aqueous conversion of [Sc(NH2O)(H2O)5]²⁺ (distorted pentagonal bipyramidal, singlet, ligand bound by 1 O on N and 1 amine N) to [Sc(NH2OH)(OH)(H2O)4]²⁺ (octahedral, singlet, ligand bound by 1 O on N, protonated at amine N), balanced by liquid water; ligand, in any protonation state: hydroxylamine / r2SCAN-D4/SMD//B3LYP-D4 with no outer waters (remark: not checked against measurements) / ΔG° at 25 °C: 17.4 kJ/mol
monoclinic Ga2O3, pair made of an oxygen monovacancy and hafnium on the gallium site, CN(Ga site) = 6 O at 2.00 Å on average, CN(O site) = 3 Ga at 1.87 Å on average, total moment 1 μ_B in the +2 charge state and 0 μ_B in the +1 charge state, using the metastable structure of the +2 charge state / DD-r2SCAN (remark: one charge is never the lowest (negative U); the pair isn't bound at some charges; the host also self-traps holes; such values missed their lab check) / emission bandwidth at 0 K for hole capture by a center of charge +1: 0.52 eV
cubic InP in F-43m, rhenium on the indium site, q = 0 / r²SCAN / P Bader charge averaged over 4 atoms located 2.3 Å from the center of the defect: -0.68 e / In Bader charge averaged over 11 atoms located 4.1 Å from the center of the defect: 0.80 e / P Bader charge averaged over 4 atoms located 4.9 Å from the center of the defect: -0.82 e
amorphous Ga-Zn oxide (Ga:Zn = 2:1), H atom (neighbours Ga at 1.55 Å (which has 3 O); nearest O at 2.37 and 2.57 Å) at interstitial H (charge -1; as H on metal; nearest metals Ga at 1.5 Å, Ga at 2.5 Å, Ga at 2.8 Å, Ga at 3.0 Å and Ga at 3.1 Å) / HSE06 on r2SCAN geometries (remark: such values missed their lab check, which had only other elements; a learned potential made the glass; usually not the lowest form at this charge) / ²H C_Q: 0.081 MHz / quadrupolar asymmetry parameter ηQ: 0.05